First-principles data

MgSn₅O₆ in No. 99, +2.4% biaxial strain parallel to (001), zero out-of-plane strain | revPBE+D3 | harmonic mean of the directional hole effective masses: 1.622 m₀
RbBa₂PCl₂ in No. 187 | DFT (PBE) (remark: without LO-TO splitting) | highest Γ-point phonon frequency: 241 cm⁻¹
Nb₅N₆ in No. 193, under biaxial strain of -1% in the (112̄0) plane | DFT (PBEsol) (remark: doubtful) | DOS within ~0.4 eV of EF: 0.281 states/eV per atom
SrFeCO₂ in No. 123 | rev-vdW-DF2 | DOS within ~0.2 eV of EF: 0.376 states/eV per atom | spin polarization near EF: -4.17 % | maximum local spin moment: 1.963 Bohr magnetons
PbAs₂S₄ in No. 62, uniaxial [001] strain of -2.25% | HSE06@PBE | calculated minimum direct band gap: 1.524 eV
Mg₃F₂Br₄ in No. 139, under biaxial strain of +2.4% in the (001) plane | DFT (PBEsol) | lattice strain perpendicular to the (001) planes: -0.356 %
Zr₆Al₂CO in No. 12 | SevenNet-0 (machine-learned potential) | volume: 17.7 Å³ per atom
TaNb₃P₄ in No. 9, Cc-type order, 38% pairs of dissimilar atoms | PET-OMAD-S+D3(BJ) (machine-learned potential) | formation energy from the elements: -1.14 eV atom⁻¹